Simulation summary

TASK run on MnInNO (space group Pmc21), on the lattice of MgInNO finished: net magnetic moment μ = 1.25 Bohr magnetons per atom